First-principles data

Calculations on TaV4Pd [Cmmm] with DFT (r2SCAN) yield a mean distance from Ta to its 8 nearest neighbours of 2.676 Å.